crystal & case & functional & remark & E(TS) w.r.t. isolated passivated site (q = 0) + gas-phase H$_2$ [eV] \\
\hline
an O dangling bond (backed by three Hf) near the interface of amorphous HfO2 on monolayer MoS2 & 1.4 Å into the amorphous HfO2 from interface 2, total charge 0, reaction: O-H + H′2 → O-H′ + HH′ & HISS & one path at one site in one model; more than one step, with one saddle converged; not checked against measurements & 1.53 \\
dangling bond of N3≡Ga• type near the SiO$_2$ interface with both polar faces of GaN & 0.7 Å into the GaN from interface 1, the Ga face, (0001), of GaN against SiO2, total charge 0, reaction: among the atoms of Ga-H + H′2, a step that breaks Ga-O, Ga-H and H-H and forms Ga-H and H-H & HSE06 & one path at one site in one model; a more direct path may be much lower; not checked against measurements & 0.93 \\